Computed values

Ta(CH3O)5(a) + H(a) → Ta(CH3O)4(a) + CH3OH(a) on Al3Ta(110) (Al-terminated)
functional: harmonic transition-state theory on RPBE//rev-vdW-DF2
log10 of the forward rate constant in s⁻¹ (200 °C, per site at unit coverages): -5.6
log10 of the forward rate constant in s⁻¹ (300 °C, per site at unit coverages): -2.3
log10 of the forward rate constant in s⁻¹ (400 °C, per site at unit coverages): 0.1
log10 of the backward rate constant in s⁻¹ (300 °C, per site at unit coverages): 4.1

the reaction Ni(PF3)3* → Ni(PF3)2* + PF3* on Al/Ni-terminated NiAl(110)
functional: harmonic transition-state theory on rev-vdW-DF2
remark: this method missed its lab check on barriers; an earlier saddle may be higher
log10 of the forward rate constant in s⁻¹ (200 °C): 10.2
log10 of the forward rate constant in s⁻¹ (300 °C): 10.6
log10 of the forward rate constant in s⁻¹ (400 °C): 10.9
log10 of the backward rate constant in s⁻¹ (300 °C, per site at unit coverages): 7.5

cyclo[CCCH2CH2CHCHCH2CH](ads) + O(ads) → cyclo[CCCH2CH2CCHCH2CH](ads) + OH(ads) on Ru(0001)
functional: harmonic transition-state theory on optB88-vdW//rev-vdW-DF2
remark: the same calculation in rev-vdW-DF2 missed its lab check on barriers
log10 of the forward rate constant in s⁻¹ (200 °C, per site at unit coverages): -1.1
log10 of the forward rate constant in s⁻¹ (300 °C, per site at unit coverages): 1.5
log10 of the forward rate constant in s⁻¹ (400 °C, per site at unit coverages): 3.3
log10 of the backward rate constant in s⁻¹ (300 °C, per site at unit coverages): 5.7

reaction Ti(N(CH3)2)2(NH2)* → Ti(N(CH3)2)2(NH)* + H* on N/Ti-terminated TiN(100)
functional: harmonic transition-state theory on rev-vdW-DF2
remark: this method missed its lab check on barriers
log10 of the forward rate constant in s⁻¹ (200 °C): 4.6
log10 of the forward rate constant in s⁻¹ (300 °C): 6.1
log10 of the forward rate constant in s⁻¹ (400 °C): 7.1
log10 of the backward rate constant in s⁻¹ (300 °C, per site at unit coverages): 7.2

decomposition of surface-bound H2O to surface-bound OH and H on Ir(111) with 13.6 coadsorbed F atoms per nm², lateral cell area: 1.03 nm²
functional: harmonic transition-state theory on rev-vdW-DF2
remark: this method missed its lab check on clean surfaces' barriers
log10 of the forward rate constant in s⁻¹ (200 °C): -5.4
log10 of the forward rate constant in s⁻¹ (300 °C): -2.1
log10 of the forward rate constant in s⁻¹ (400 °C): 0.2
log10 of the backward rate constant in s⁻¹ (300 °C, per site at unit coverages): 8.5

reaction CHCC* + O* → CCC* + OH* on the Mo(111) surface
functional: harmonic transition-state theory on r²SCAN+rVV10//rev-vdW-DF2
remark: the same calculation in rev-vdW-DF2 missed its lab check on barriers
log10 of the forward rate constant in s⁻¹ (200 °C, per site at unit coverages): -4.4
log10 of the forward rate constant in s⁻¹ (300 °C, per site at unit coverages): -1.3
log10 of the forward rate constant in s⁻¹ (400 °C, per site at unit coverages): 0.9
log10 of the backward rate constant in s⁻¹ (300 °C, per site at unit coverages): 8.9

surface reaction C2H2(ads) → CHC(ads) + H(ads) on the Mo/N-terminated (001) plane of β-Mo2N
functional: harmonic transition-state theory on optB88-vdW//rev-vdW-DF2
remark: the same calculation in rev-vdW-DF2 missed its lab check on barriers
log10 of the forward rate constant in s⁻¹ (200 °C): 9.6
log10 of the forward rate constant in s⁻¹ (300 °C): 10.2
log10 of the forward rate constant in s⁻¹ (400 °C): 10.6
log10 of the backward rate constant in s⁻¹ (300 °C, per site at unit coverages): 8.3
log10 of the reaction probability per collision from the gas (300 °C): 0.0

Al(CH3)2Cl* + RhCl(CO)2* → Al(CH3)2Cl2* + Rh(CO)2* step on the (110) surface of RhAl with mixed Al/Rh termination
functional: harmonic transition-state theory on optB88-vdW//rev-vdW-DF2
remark: the same calculation in rev-vdW-DF2 missed its lab check on barriers; close to its periodic image, so may depend on the cell's size; only an estimate, as no saddle converged; further bonds break past the saddle
log10 of the forward rate constant in s⁻¹ (200 °C, per site at unit coverages): 5.9
log10 of the forward rate constant in s⁻¹ (300 °C, per site at unit coverages): 7.0
log10 of the forward rate constant in s⁻¹ (400 °C, per site at unit coverages): 7.8
log10 of the backward rate constant in s⁻¹ (300 °C, per site at unit coverages): 1.7